[DFT-HSE06] trigonal Sc2In4O9 (#165): average volume per atom = 12.3 Å3/atom